Computed values

1. In2SiO5 (C2/c): HSE06 E_f -2.11 eV/atom
2. MgTeO4 (P21/c), temperature: 900, bands: hse06, carriers: holes, doping: 19: r2SCAN's bands fitted to HSE06's (with spin-orbit coupling) input bandgap (HSE06+SOC) 3.35 eV
3. Cr2V3B6 (Cmmm): a learned potential, at 300 K with vibrations, on a structure that the potential relaxed and DFT didn't vibrationally corrected equilibrium volume at 300 K (machine learning interatomic potential) 8.50 Å³ per atom
4. Ag2Ca3Ge (P-3m1): r2SCAN net magnetization 0.00 μB/atom